Calculated properties

| Crystal | Symmetry | Method | Volume per atom [Å³/atom] |
|---|---|---|---|
| TiCo₃Al₂ | P3̄m1, no. 164 | PBEsol | 11.7 |